Simulation summary

USeTe in Pnma, (110) surface, 3.7 Å film
functional: PBEsol
average distance from each atom to its closest neighbor: 2.869 Å
distance between the top and bottom atomic planes of the slab: 3.879 Å
minimum nearest-neighbour distance: 2.774 Å

beta-cristobalite-type GeO2 in I-42d
functional: PBE0@PBE
calculated band-gap energy: 6.5 eV
experiment: GeO2 (rutile, P42/mnm): band gap 4.68 eV

Hf4SSe4Te3 in P1, Zr_Hf center (next to 2 Se and 4 Te), 1/8 substitution
functional: r2SCAN+D3(BJ)
a: 3.810 Å
unit-cell edge length b: 6.598 Å
c-axis length: 13.45 Å
average distance from the dopant site to its 6 nearest neighbors: 2.813 Å
lattice volume change on a per-atom basis: 0.021 %

BaCrO4(110) surface in I4_1/amd, 8.3 Å slab
functional: HSE06
calculated band-gap energy: 4.0 eV
experiment: bulk BaCrO4 (Pnma): band gap 2.63 eV

CaBi2HfO6 in R3, Sb_Bi center (site 2 of 2), 1/6 substitution
functional: HSE06
calculated maximum gap around the Fermi energy: 4.250 eV
calculated energy of the lowest unoccupied state relative to the highest occupied state: 4.250 eV

HfTiNbN3(11-20) surface in P3m1, 7.7 Å slab
functional: HSEsol+SOC
vacuum work function: 3.1 eV

Fe5Ni in C2/m
functional: r2SCAN
remark: not the ground state
electronic DOS in a window of about ±0.2 eV centered on the Fermi energy: 0.736 states/eV per atom
spin polarization P close to the Fermi level: -65.51 %
maximum site-projected spin moment: 2.622 μB

FeCo7 in P-6m2
functional: r2SCAN
atomic volume: 11 Å³ per atom

CV2 in P-3m1, Sb_V center, 1/18 substitution
functional: PBEsol
electronic DOS in a window of about ±0.4 eV centered on the Fermi energy: 0.562 states/eV per atom

MgCd5SeTe5 in Pm, P_Se center, 1/4 substitution
functional: HSE06
remark: doubtful: it includes the strain energy of another functional's geometry
substitution energy E_sub: 2.6 eV

ThRuSi3(100) surface in I4mm, 4.2 Å slab
functional: PET-OMat-S (machine-learned potential)
surface energy σ: 1.5 J m⁻²

CoOsF6(11-20) surface in R-3, 13.0 Å slab
functional: HSE06
calculated band-gap energy: 1.5 eV